First-principles data

*HN(CH3)2 → *CH3NHCH2 + *H over Rh(111) | harmonic transition-state theory on RPBE//rev-vdW-DF2 | log10 of the forward rate coefficient in s⁻¹ at 200 °C 4.7 | log10 of the forward rate coefficient in s⁻¹ at 300 °C 6.1 | log10 of the forward rate coefficient in s⁻¹ at 400 °C 7.1 | log10 of the reverse rate coefficient in s⁻¹ per surface site at 300 °C, for unit coverages of the reacting species 5.6 | log10 of the reactive sticking coefficient at 300 °C -8.0
the gas-phase reaction GaMe2(CF3) → GaMe(CF3) + Me | ωB97M(2)//PBE0-D3(BJ) (remark: not checked against measurements) | ΔH_diss(298 K) of the bond 327.1 kJ mol⁻¹
isolated neutral Mg–Ca atom pair, pair energy minus the sum of the isolated-atom energies, lowest state found | scalar-relativistic r2SCAN (remark: not checked against measurements) | pair potential V(r) at r = 0.4 Å 1119.7 eV | pair potential V(r) at r = 0.45 Å 810.6 eV | pair potential V(r) at r = 0.5 Å 596.1 eV | pair potential V(r) at r = 0.6 Å 344.0 eV | pair potential V(r) at r = 0.7 Å 216.2 eV | pair potential V(r) at r = 0.8 Å 146.2 eV
cyclo[C(CH2)CCHCHCH] adsorbed on Si-terminated PtSi(011) (axes b < a < c) | RPBE//rev-vdW-DF2 (remark: the same calculation in rev-vdW-DF2 missed its lab check) | formation energy with CH4(g) and H2(g) as reference states 7.71 eV
Ti_Nb defect 1.2 Å beneath the Si-terminated (10-12) surface of NbSi2 | r2SCAN+rVV10 on rescaled rev-vdW-DF2 geometries (remark: the same calculation in rev-vdW-DF2 missed its lab check on pure metals) | energy to replace one niobium atom with titanium using the elemental solids as reservoirs -0.06 eV | segregation energy E_seg with respect to the same type of site at a depth of 4.1 Å (negative if this site is favoured) -0.17 eV
Sc(CH3NCH2)(N(CH3)2)2 adsorbed on Sc/Si-terminated ScSi(010) (axes c < a < b) | rev-vdW-DF2 (remark: the program warned about an electronic state) | net adsorbate charge (Bader partitioning of the electron density) -1.11 e | adsorbate-induced work function change, one adsorbate per 1.6 nm² -0.08 eV | highest harmonic wavenumber of the adsorbate 3017 1/cm
cubic wolfram (Im-3m, cubic), under uniaxial strain perpendicular to (100), in-plane lattice parameters fixed | RPBE (remark: not checked against measurements; in r2SCAN an instability sets in before the peak) | ideal strength with lateral strains fixed at zero (first peak in true stress) 49.8 GPa | engineering strain at the peak of the tensile stress–strain curve 30 %
β-Si3N4 (P63/m), interstitial Si, net spin 0 μB at charge 0 and 1 μB at charge -1 | DFT-r2SCAN (remark: the spin is unsure; a lower electronic state was found; one vibration describes it poorly; such barriers missed their lab check, and real ones can be far lower) | Marcus-theory energy barrier to electron capture, initial charge 0 0.02 eV | Marcus-theory energy barrier to hole capture, initial charge -1 0.75 eV
amorphous In-Ga-Zn oxide (In:Ga:Zn = 2:1:2), Ga atom (bonded to 5 O; 2.60 Å from the defect) at interstitial H (charge -1; as a hydroxyl; nearest metals Zn at 2.4 Å, Ga at 2.5 Å, Ga at 2.6 Å, In at 2.8 Å and Ga at 2.8 Å) | DFT-r2SCAN (remark: not checked against measurements; a learned potential made the glass; the structure isn't a minimum in HSE06; it may ionize in a larger cell; metals trap two of the electrons, and in HSE06 such forms are almost never as stable as charge +1; includes a lasting rearrangement of the glass; without the cell's charged background, about 0.2 eV higher per unit of positive charge; with the core hole its sign may differ) | initial-state Ga 1s core-level binding energy shift relative to the Ga average in the defect-free film 0.26 eV | Ga 1s binding energy shift without final-state effects, relative to the same atom in the absence of the defect -0.01 eV
dissociation of adsorbed SiH into adsorbed H and Si on Ru(0001) | rev-vdW-DF2 (remark: this method missed its lab check) | activation energy from the adsorbed reactant 0.10 eV
single Ir adatom at an Si-substituted B-type step of Ir(111), with every second edge atom replaced by Si | transition-state theory on RPBE with r2SCAN+rVV10's prefactor (remark: the same calculation in r2SCAN+rVV10 missed its lab check on barriers; the adatom is metastable, as it's lower once it enters or rearranges the surface; the added element's arrangement is assumed) | Γ_edge per path for hops along the step foot at 25 °C 8.9e-10 s⁻¹ | Γ_edge per path for hops along the step foot at 100 °C 1.9e-05 s⁻¹ | Γ_edge per path for hops along the step foot at 250 °C 1.6 s⁻¹ | Γ_edge per path for hops along the step foot at 400 °C 900 s⁻¹
reaction Sc(MeCp)3* → Sc(cyclo[C(CH2)CHCHCHCH])(MeCp)2* + H* on Al/Sc-terminated Al3Sc(111) | harmonic transition-state theory on RPBE//rev-vdW-DF2 (remark: a bond is so stretched that an adsorbate may be little more than its pieces) | log10 of the reverse rate coefficient in s⁻¹ per surface site at 300 °C, for unit coverages of the reacting species 9.5
clean (-111) face of HfO2 in the monoclinic phase, intact adsorbed AlMe2Cl, at a coverage of 0.76/nm² | r2SCAN on r2SCAN+rVV10 geometries | E_vac(with adsorbate) − E_vac(without adsorbate) 0.12 eV
amorphous SiO2 with 4.1 OH per nm², reaction O-H* + Ru(tmm)(CO)3 → O-Ru(CO)3(tmm·H)* (Ru(tmm)(CO)3 = tricarbonyl(trimethylenemethane)ruthenium) at a full inhibitor layer of HCOOH (bound by HCOOH + OH* → CHO2* + H2O; 4.1 per nm²), less one molecule per cell,, 1.45 nm² cell | r2SCAN+rVV10 (remark: one patch of a glass that a learned potential made; the slab has a lower form) | Bader charge of the reacting O atom at the transition state -1.54 e | Bader charge of the reacting H atom at the transition state 0.26 e | Bader charge of the reacting Ru atom at the transition state 0.96 e | Bader charge of the reacting C atom at the transition state -0.21 e
gas-phase dissociative electron attachment e⁻ + GaMe(SiMe3) → Ga(SiMe3)⁻ + CH3 | r2SCAN-D4//ωB97X-D3(BJ) (remark: not checked against measurements) | 0 K thermochemical limit for the reaction 1.19 eV
alpha-aluminium oxide, aluminum-site germanium complexed with an aluminum vacancy defect (Ge_{Al}–Vac_{Al}), charge +1, spin 3/2, about C3 symmetry, nucleus: Al with 6 O at 1.84 to 1.99 Å, 1.87 Å from the atom with the most spin, mean of 3 alike | DFT-HSE06 (remark: a state with opposed spins is lower; the ground state is unsure; the isotropic part lacks core polarization) | ²⁷Al principal hyperfine constant A_ii (smallest in magnitude) -5.70 MHz | principal ²⁷Al hyperfine coupling of second-largest magnitude -6.79 MHz | largest-magnitude principal component of A(²⁷Al) -7.20 MHz
Ba-substituted perovskite SrHfO3 (6 Ba on Sr sites per 8 formula units), stress-free crystal modeled by one SQS with P2/m symmetry, pseudocubic lattice constants a ≤ b ≤ c | PBEsol on r2SCAN+rVV10 geometries (remark: this method missed its lab check; its symmetry isn't settled) | electronic dielectric constant along a 4.65 | clamped-ion permittivity along the b axis 4.65 | ε^∞_cc 4.69
gas-phase ion-pair formation e⁻ + IrCp(OH2) → IrCp⁻ + H2O⁺ + e⁻ | PBE0-D3(BJ)//ωB97X-D3(BJ) (remark: not checked against measurements; a ground state's spin is unsure) | 0 K thermochemical limit for the reaction 12.18 eV
hydroxylated cubic bixbyite In2O3(111) (3.4 bridging OH/nm²), C atom (in C6H18HfN3; bonded to 3 H and N; one of 6 alike) of the adsorbed product of the step O-H* + Hf(NMe2)4 → O-Hf(NMe2)3* + HNMe2, at a coverage of 0.56/nm² | PBEsol ΔSCF on r2SCAN+rVV10 geometries (remark: not checked against measurements; the product may have lower forms) | C 1s core-electron binding energy shift (ΔCEBE) relative to C coordinated by 3 H and one N in the free TDMAH molecule -1.38 eV
free-standing ZrO2 slab (parent phase: polar orthorhombic Pca21, orientation: (111), cation layers: 5), polar along c, each face carrying 1 HCl per 46 Å² surface cell | one-shot HSE06 on r2SCAN+rVV10 orbitals and geometries (remark: this method missed its lab check; it may have no barrier to the lower form; sensitive to the arrangement of H; only metastable; the k-mesh can miss a band edge) | ionisation energy from the bulk band edge (polarisation's positive face) 7.18 eV | IP (bulk VBM, P⁻ surface) 9.69 eV
amorphous phase of In-Ga-Zn-O with 1:1:4 cation stoichiometry, O atom (bonded to 4 Zn; 3.66 Å from the defect) at an O vacancy (charge 0; the missing O was bonded to 1 In, 1 Ga and 1 Zn; nearest metals In at 1.9 Å, Zn at 2.0 Å, Ga at 2.0 Å, Zn at 3.2 Å and Zn at 3.3 Å) | DFT-r2SCAN (remark: such values missed their lab check; a learned potential made the glass; it may ionize in a larger cell) | ¹⁷O NMR quadrupolar coupling parameter C_Q 2.30 MHz | quadrupolar asymmetry parameter η_Q 0.10
reaction [Sr(H2O)9]²⁺ + C2H6O7P2²⁻ ⇌ [Sr(C2H6O7P2)(H2O)5] + 4 H2O in aqueous solution, ligand, in any protonation state: 1-hydroxyethane-1,1-diphosphonate | ωB97M-V/SMD//B3LYP-D4 with 12 explicit outer waters (remark: this method missed its lab check; the method's mean absolute error on like measurements is 1.8 log units) | log₁₀ K_bind (25 °C) 1.9 | standard Gibbs free energy of reaction at 25 °C -10.6 kJ mol⁻¹
amorphous indium gallium oxide with an atomic In:Ga ratio of 2:1, O atom (of those within 4 Å) whose 1s level changes most at an O vacancy (charge +2) | DFT-r2SCAN (remark: such values missed their lab check; a learned potential made the glass; some sites aren't minima in HSE06; some sites include a lasting rearrangement of the glass) | mean absolute ¹⁷O NQCC (C_Q) of 7 oxygen sites 3.84 MHz | lower end of the range of ¹⁷O C_Q magnitudes across 7 sites 2.45 MHz | highest absolute value of C_Q(¹⁷O) across 7 sites 5.99 MHz | standard deviation (1σ) of the magnitude of the ¹⁷O quadrupolar coupling constant C_Q over 7 sites 1.34 MHz
orthorhombic IrLuGe (Pnma, orthorhombic), at the r2SCAN equilibrium geometry, lattice constants ordered b < a < c | LAK | ballistic-limit conductance per cross-sectional area, current crossing the (111) plane 0.220 ×10¹⁵ S/m²
bare Si(100), with buckled dimers (p(2×2)), Si atom (bonded to 2 H and 2 N, and to Si of the surface) of intact adsorbed SiH2(NMe2)2, coverage 0.85 per nm² | r2SCAN+rVV10 (remark: partly dissociated, with a bond stretched by over 18%) | Si–H bond length 1.49 Å | shortest Si–N bond length 2.12 Å | largest bond length d(Si–N) 2.14 Å | d(Si–Si) to the surface 2.38 Å | height z (z = 0 at the top heavy atom of the adsorbate-free surface) 1.6 Å
gaseous WHCl5, name: pentachlorohydridotungsten | binary-encounter-Bethe (BEB) theory on Hartree-Fock orbitals with an ωB97M-V threshold (remark: not checked against measurements; Hartree-Fock's electronic state may differ from DFT's) | σ_ion (total, electron impact, 100 eV) 18.4 Å² | σ_ion (total, electron impact, 200 eV) 14.5 Å² | σ_ion (total, electron impact, 500 eV) 8.40 Å² | σ_ion (total, electron impact, 1000 eV) 5.06 Å²
aqueous conversion of [ZnF3(H2O)2]⁻ (trigonal bipyramidal, singlet) to [ZnF3(H2O)]⁻ (tetrahedral, singlet), atom balance closed with H2O(liq) | LC-ωPBE-D3(BJ)/SMD//B3LYP-D4 with no outer waters (remark: not checked against measurements) | standard Gibbs free energy change at 25 °C -16.3 kJ mol⁻¹
cubic elemental potassium (Fm-3m, cubic), r2SCAN lattice parameters and atomic positions | LAK | ballistic-limit conductance per cross-sectional area, current crossing the (001) plane 0.327 ×10¹⁵ S/m² | ballistic-limit conductance per cross-sectional area, current crossing the (110) plane 0.326 ×10¹⁵ S/m² | ballistic-limit conductance per cross-sectional area, current crossing the (111) plane 0.326 ×10¹⁵ S/m²
gas-phase dissociative electron attachment e⁻ + HfCl(OMe) → Hf(OMe) + Cl⁻ | CCSD(T)//ωB97X-D3(BJ) (remark: not checked against measurements; the spin-orbit correction may lower a closed shell slightly too much) | 0 K thermochemical limit for the reaction 1.71 eV
one Pt atom on free-standing monolayer 1H-TaS2 with one S vacancy in the upper face | RPBE on rev-vdW-DF2 geometries (remark: not checked against measurements; from below, a trap on the path costs more to leave) | ΔE‡ for downward passage through the sheet, relative to the landing site on the upper face 2.87 eV | crossing barrier from the lower face to the upper face, with the landed adatom as initial state 1.13 eV
*MoOF3 → *MoOF2 + *F over Mo(110) | r2SCAN+rVV10//rev-vdW-DF2 (remark: this method puts whole depositions too far uphill) | reaction energy for separately adsorbed reactants and products -0.23 eV
Ti(HBr)(NH2)* → Ti(NH2)* + HBr* on N/Ti-terminated TiN(100) | harmonic transition-state theory on r2SCAN+rVV10//rev-vdW-DF2 (remark: the same calculation in rev-vdW-DF2 missed its lab check on barriers; freeing the products takes more than this barrier; a reactant or product has no intact minimum) | log10 of the forward rate coefficient in s⁻¹ at 200 °C 6.2 | log10 of the forward rate coefficient in s⁻¹ at 300 °C 7.3 | log10 of the forward rate coefficient in s⁻¹ at 400 °C 8.1